Simulation summary

When a Ga atom occupying a Mg lattice site in MgCdHgTe3 [P3m1] (1 in 4) is calculated with PBEsol+D3(BJ) (remark: doubtful: the moment doesn't fit the electron count, so bands are partly filled on this k-mesh), the cell spin magnetic moment is 0.556 μB and the max. atomic spin moment m_s is 0.096 μB.
We ran GGA-PBEsol on a neutral Ge vacancy in Si2GeN4 [P2_1/m] (28-atom cell) and found that its cell spin magnetic moment is 3.976 μB and its max. atomic spin moment m_s is 0.738 μB.
We ran GGA-PBEsol on Si substituting for Ga (site 1 of 2) in Ga2InP3 [P3m1] (1 in 8) (remark: doubtful) and found that its cell spin magnetic moment is 0.220 μB and its max. atomic spin moment m_s is 0.022 μB.
When a neutral As vacancy in skutterudite CoAs3 (32-atom cell) is calculated with GGA-PBE (remark: doubtful: the moment doesn't fit the electron count, so bands are partly filled on this k-mesh), the cell spin magnetic moment is 0.556 μB and the max. atomic spin moment m_s is 0.192 μB.